DFT results

crystal	space group	case	theory	remark	magnetic moment [μB per atom]
FeNiCu2(110) surface	P4mm	7.1 Å film	LDA	-	0.79
2H-VS2	P63/mmc	sheet, 1 layer	LDA	-	0.00
Cs2NaTiBr6(110) surface	Fm-3m	11.5 Å film	r2SCAN	-	0.10
FeNi5Ga2(100) surface	I4/mmm	5.5 Å film	r2SCAN	-	0.65
perovskite ScVO3(001) surface	-	10.0 Å film	PBEsol	-	0.40
RhCo2Ni	P4mm	-	HSE06	-	1.47
IrCo	I41/amd	-	PBEsol+SOC	-	0.40
Cr2MnZnF8(100) surface	C2/m	6.8 Å film	r2SCAN	not the ground state	1.08